Computed values

Formula, Space group, Case, Method, Remark, Result
Ba2Ni3Pt, "R-3m, #166", [0001] axis strained uniaxially by -1%, PBEsol, -, "density of states within about 0.2 eV of the Fermi level 0.482 states/eV per atom; energy relative to the unstrained cell 0.467 meV/atom; uniaxial stress, positive in tension -0.911 GPa"
YPt5As, P4/mmm, -, PET-OMat-S (machine-learned potential), -, bulk modulus 171 GPa
CaO5RhSr2, "Immm, #71", -, OFR2, doubtful: it includes the strain energy of another functional's geometry, formation energy -2.19 eV/atom
Al2O6SrZr, "R32, #155", -, HSE06, -, calculated smallest direct gap 5.164 eV
Pb2Te5Zn3, "R3m, #160", at p = 3 GPa, r2SCAN, -, volume 32.4 Å³/atom
Hf2NbTl, Cmcm, -, r2SCAN, -, elastic Debye temperature 230.1 K
Cd3ZnTe2Se2, P1, -, PET-OMAD-S (machine-learned potential), -, volume 29.4 Å³/atom
Ag3Ni2Ti3, "R-3m, #166", -, SevenNet-l3i5 (machine-learned potential), -, elastic constant C44 31.72 GPa; Poisson's ratio (Hill average) 0.377; longitudinal speed of sound in a polycrystal 4.696 km/s; transverse speed of sound in a polycrystal 2.084 km/s; elastic Debye temperature 279.2 K
Zr8In4Al3Ga, I4/mmm, -, vdW-DF2, -, density of states within about 0.4 eV of the Fermi level 0.641 states/eV per atom
MgTa2O6, P42/mnm, "+3% uniaxial strain along [110], other dimensions held", PBEsol, -, "hole mass (harmonic mean over directions) 2.172 m_e; energy relative to the unstrained cell 11.68 meV/atom; uniaxial stress, positive in tension 10.54 GPa"
C3Mo4Ta2, "C2/m, #12", biaxially strained by -2.4% in the (001) plane, MACE-MPA-0 (machine-learned potential), -, volume 12.6 Å³/atom
Zr2GeC, P63/mmc, on the lattice of Zr2PbC, r2SCAN, -, density of states within about 0.2 eV of the Fermi level 0.443 states/eV per atom
AlCa2O6Ta, "Fm-3m, #225", -, PBEsol, -, volume 11.3 Å³/atom
C4H4S2, P21, -, HSE06+D3, doubtful: two programs disagree under rVV10, hole mass (harmonic mean over directions) 3.637 m_e
GeHfO6Sc2, "P-6m2, #187", -, PBEsol, -, volume 12.4 Å³/atom
CoPtSi, "P63/mmc, #194", -, PBEsol, -, volume 12.2 Å³/atom
In2S2ScSi, "C2/c, #15", at p = 1 GPa, r2SCAN, -, density of states within about 0.4 eV of the Fermi level 0.248 states/eV per atom
CaOPdS2, "Cmcm, #63", -, r2SCAN, -, volume 17.5 Å³/atom
NbTaTl2Zn4, "P4/mmm, #123", biaxially strained by +0.5% in the (110) plane, PBEsol, -, volume 16.9 Å³/atom
FeIn5Ru4, "P4/mmm, #123", -, r2SCAN, -, density of states within about 0.2 eV of the Fermi level 0.833 states/eV per atom; spin polarisation near the Fermi level -12.70 %; largest spin moment on one atom 2.684 μB
C22H32Se4, "P-1, #2", -, DD-PBE0, -, calculated smallest direct gap 3.691 eV
NbO4V, "P21/m, #11", -, PET-OMat-S (machine-learned potential), without LO-TO splitting, highest zone-center phonon 890 cm-1
Ag2NaSe2Tl, "P-3m1, #164", -, PBEsol, -, lowest optical phonon at the zone centre (negative if imaginary) 39.20 cm⁻¹
FeRuSc10, "P-1, #2", -, r2SCAN, -, density of states within about 0.4 eV of the Fermi level 1.038 states/eV per atom
AsBr2ClSr3, "P4/mmm, #123", biaxially strained by -1% in the (001) plane, PBEsol, -, "hole mass (harmonic mean over directions) 0.345 m_e; energy relative to the unstrained cell 1.885 meV/atom; mean in-plane stress, positive in tension -0.972 GPa"
AlLa2Rh3, "R-3m, #166", -, PBEsol, -, density of states within about 0.2 eV of the Fermi level 0.401 states/eV per atom; shear modulus (Hill average) 44.57 GPa; Young's modulus (Hill average) 119.5 GPa; elastic constant C11 202.3 GPa; elastic constant C12 60.54 GPa; elastic constant C13 93.72 GPa
Ag2C2CdO6, "P-3, #147", -, LDA, doubtful, hole mass (harmonic mean over directions) 1.843 m_e
Ag5Ti, "Cmmm, #65", -, r2SCAN, -, volume 17.3 Å³/atom
AlV2, "I4/mmm, #139", -, HSEsol, -, volume 13.6 Å³/atom
InMnRh2, P4/mmm, -, PBEsol+DMFT, -, calculated band gap 0.00 eV
BaC2, "C2/c, #15", -, PBEsol, -, volume 22.5 Å³/atom
GeIr2Ni2Si, "P4/mmm, #123", -, PBEsol, -, formation energy -0.26 eV/atom